Simulation summary

According to r2SCAN+rVV10, the reaction O-Hf(C5H5)(NMe2)2* + H → O-Hf(C5H5)(NMe2)* + HNMe2 (ligand's removal by a hydrogen atom; following O-H* + HfCp(NMe2)3 → O-Hf(C5H5)(NMe2)2* + HNMe2; the grafted Hf is bonded to one O of the surface) on α-cristobalite SiO2(101) with 4.9 single silanols per nm² (1.63 nm² cell) (remark: not checked against measurements; the surface has already gained unpaired spins) has an activation barrier (from the adsorbed state) of 0.26 eV.

At the r2SCAN+rVV10 level, the reaction H2S(g) → SH* + H* (dissociative adsorption) at two neighbouring rebonded atoms at a step's foot (bare Si and bare Si) on otherwise hydrogen-terminated Si(001) 2x1 surface with rebonded SB-type steps (slab model with a 4.73 nm² lateral cell) (remark: this method missed its lab check on barriers; a lower path may exist; the saddle may be that of another motion) shows an activation barrier (from the adsorbed state) of 0.02 eV, a transition-state energy (relative to the separated reactants) of -0.55 eV and a reverse barrier of 2.32 eV.

At the HSE06-D3(BJ)//r2SCAN+rVV10 level, the reaction O-H* + CoCp2 → O-Co(C5H5)* + CpH (CoCp2 = bis(cyclopentadienyl)cobalt) on OH-terminated amorphous Al2O3 (7.2 OH nm⁻²) (1.11 nm² of surface per supercell) (remark: r2SCAN+rVV10 missed its lab check on barriers; a spin crossing wasn't calculated; its electronic state is in doubt; one patch of a glass that a learned potential made; the slab has a lower form) shows an activation barrier (from the adsorbed state) of 1.29 eV and a transition-state energy (relative to the separated reactants) of 0.35 eV.

According to r2SCAN+rVV10, the reaction N-W(NtBu)2(NMe2)* + NH3 → N-W(NtBu)2(NH2)* + HNMe2 (co-reactant's ligand exchange; following N-H* + W(NtBu)2(NMe2)2 → N-W(NtBu)2(NMe2)* + HNMe2; the grafted W is bonded to one NH of the surface) on β-Si3N4(0001) surface with 6.0 NH2/nm² and 6.0 NH/nm² (slab model with a 1.50 nm² lateral cell) (remark: this method missed its lab check on barriers) has an activation barrier (from the adsorbed state) of 1.07 eV, a transition-state energy (relative to the separated reactants) of 0.71 eV, a reverse barrier (from the adsorbed products) of 0.85 eV and an overall barrier (largest rise from any state to a later one, desorption included) of 1.07 eV.

At the ωB97M-V//r2SCAN+rVV10 level, the reaction Si-H* + BCl3 → Si-BCl2* + HCl (ligand exchange on a hydrogen-ended surface) on Si0.5Ge0.5(100)(2×1)-H with all dimer atoms singly H-terminated (slab model with a 1.22 nm² lateral cell) (remark: not checked against measurements; one random arrangement of the alloy) shows an activation barrier (from the adsorbed state) of 1.75 eV, a transition-state energy (relative to the separated reactants) of 1.40 eV, a reverse barrier (from the adsorbed products) of 1.06 eV and an overall barrier (largest rise from any state to a later one, desorption included) of 1.75 eV.

At the RPBE//r2SCAN+rVV10 level, the reaction Ga(C2H5)3(g) → Ga(C2H5)2* + C2H5* (dissociative adsorption; Ga(C2H5)2 goes to the N rest atom and C2H5 to the Al adatom) at an adatom and the nearest rest atom (bare Al and bare N) on clean AlN(000-1)-(2×2) with Al adatoms (slab model with a 1.00 nm² lateral cell) (remark: r2SCAN+rVV10 missed its lab check on barriers) shows an activation barrier (from the adsorbed state) of 0.06 eV, a transition-state energy (relative to the separated reactants) of -1.13 eV and a reverse barrier of 1.22 eV.